Crystal, Space group, Method, Result
(110) LiNi₂O₄ surface, Imma, r2SCAN+U+rVV10, surface energy σ 1.23 J/m^2
HfZr₅N₅, C2/m, r2SCANh, calculated band gap Eg 0.00 eV
(111) antiperovskite La₃InN surface, -, r2SCAN meta-GGA, surface energy σ 1.05 J/m^2
Zr₂TaSi₂, P4/mbm, r2SCAN meta-GGA, formation enthalpy -0.88 eV atom⁻¹